Simulation summary

With r²SCAN, we obtain for Fe3Co7 (C2/m) a mean Bader charge (Fe) of 0.26 e and a mean Bader charge (Co) of -0.11 e.

Calculations on Zn2BiNaF8 (Cmmm, orthorhombic) with r²SCAN yield a mean Bader charge (Na) of 0.90 e, a mean Bader charge (Bi) of 2.26 e, a mean Bader charge (Zn) of 1.52 e and a mean Bader charge (F) of -0.78 e.

With r²SCAN, we obtain for Li6Gd2UN6 (P-31m) a mean Bader charge (Li) of 0.85 e, a mean Bader charge (Gd) of 1.86 e, a mean Bader charge (U) of 2.42 e and a mean Bader charge (N) of -1.88 e.

Calculations on GaAg3La (Cm, monoclinic) with r²SCAN yield a mean Bader charge (La) of 1.55 e, a mean Bader charge (Ag) of -0.47 e and a mean Bader charge (Ga) of -0.14 e.

With r²SCAN, we obtain for AlGaIrCo (F-43m, cubic) a mean Bader charge (Co) of -0.36 e, a mean Bader charge (Ir) of -2.40 e, a mean Bader charge (Ga) of 0.62 e and a mean Bader charge (Al) of 2.15 e.

With r²SCAN, we obtain for RhFe2 (Cmmm, orthorhombic) a mean Bader charge (Fe) of 0.37 e and a mean Bader charge (Rh) of -0.74 e.

Calculations on RhNiBaSb2 (I-4m2, tetragonal) with r²SCAN yield a mean Bader charge (Ba) of 1.31 e, a mean Bader charge (Ni) of -0.17 e, a mean Bader charge (Rh) of -0.68 e and a mean Bader charge (Sb) of -0.23 e.

Calculations on Ga3Rh4Y2 (Cmce, orthorhombic) with r²SCAN yield a mean Bader charge (Y) of 1.72 e, a mean Bader charge (Rh) of -1.01 e and a mean Bader charge (Ga) of 0.21 e.

With r2SCAN+U, we obtain for Ca2CuF6 (P42/mnm) a mean Bader charge (Ca) of 1.69 e, a mean Bader charge (Cu) of 1.48 e and a mean Bader charge (F) of -0.81 e.

With r²SCAN, we obtain for V2Ir3Pt3 (Pm) a mean Bader charge (V) of 1.41 e, a mean Bader charge (Ir) of -0.40 e and a mean Bader charge (Pt) of -0.54 e.

Calculations on Sc3AsOS (P21/m, monoclinic) with r²SCAN yield a mean Bader charge (Sc) of 1.67 e, a mean Bader charge (As) of -2.03 e, a mean Bader charge (O) of -1.38 e and a mean Bader charge (S) of -1.59 e.

Calculations on Ga7Ta3 (C2/m, monoclinic) with r²SCAN yield a mean Bader charge (Ta) of 0.68 e and a mean Bader charge (Ga) of -0.29 e.

With r²SCAN, we obtain for IrNiW (Imm2, orthorhombic) a mean Bader charge (W) of 0.95 e, a mean Bader charge (Ni) of -0.10 e and a mean Bader charge (Ir) of -0.85 e.

Calculations on BaRhZn3 (Pm-3m) with r²SCAN yield a mean Bader charge (Ba) of 1.29 e, a mean Bader charge (Rh) of -1.10 e and a mean Bader charge (Zn) of -0.06 e.

With r²SCAN, we obtain for CaGe4O9 (C2, monoclinic) a mean Bader charge (Ca) of 1.70 e, a mean Bader charge (Ge) of 2.53 e and a mean Bader charge (O) of -1.31 e.

With r2SCAN+rVV10, we obtain for C10H19NO6 (P1, triclinic) a mean Bader charge (C) of 0.51 e, a mean Bader charge (H) of 0.16 e, a mean Bader charge (O) of -1.16 e and a mean Bader charge (N) of -1.11 e.

With r²SCAN, we obtain for Ga8PtY2 (P4/mmm, tetragonal) a mean Bader charge (Y) of 1.51 e, a mean Bader charge (Pt) of -1.44 e and a mean Bader charge (Ga) of -0.20 e.

Calculations on ZnRhHf2 (P4/mmm, tetragonal) with r²SCAN yield a mean Bader charge (Hf) of 1.44 e, a mean Bader charge (Rh) of -1.92 e and a mean Bader charge (Zn) of -0.95 e.

With r2SCAN+rVV10, we obtain for AuMnTe2 (R-3m, rhombohedral) a mean Bader charge (Mn) of 0.94 e, a mean Bader charge (Au) of -0.16 e and a mean Bader charge (Te) of -0.39 e.

Calculations on Na3NpF8 (I4/mmm) with r2SCAN+U yield a mean Bader charge (Na) of 0.92 e, a mean Bader charge (Np) of 3.08 e and a mean Bader charge (F) of -0.73 e.

Calculations on C12H13ClN2O4 (P-1, triclinic) with r2SCAN+rVV10 yield a mean Bader charge (C) of 0.28 e, a mean Bader charge (H) of 0.38 e, a mean Bader charge (O) of -1.23 e, a mean Bader charge (N) of -1.33 e and a mean Bader charge (Cl) of -0.76 e.

Calculations on U4Ni11Ga20 (C2/m) with r²SCAN yield a mean Bader charge (U) of 1.37 e, a mean Bader charge (Ni) of -0.57 e and a mean Bader charge (Ga) of 0.04 e.

With r²SCAN, we obtain for Au2Pd8Y (C2/m, monoclinic) a mean Bader charge (Y) of 1.73 e, a mean Bader charge (Pd) of -0.18 e and a mean Bader charge (Au) of -0.15 e.

With r²SCAN, we obtain for YZrPd4Al2 (P-6m2) a mean Bader charge (Y) of 1.77 e, a mean Bader charge (Zr) of 1.75 e, a mean Bader charge (Pd) of -1.64 e and a mean Bader charge (Al) of 1.52 e.